{"compound": "an O vacancy in amorphous InGaZnO4 of low density (5.24 g/cm³)", "system": "168-atom sample no. 7, Fermi level at the conduction band minimum, against ½O2", "method": "HSE06 (relaxed in HSE06)", "remark": "a learned potential made the glass; not checked against measurements", "formation energy at the most stable site (charge +2) [eV]": 2.58, "formation energy at the most stable site (charge 0) [eV]": 2.16}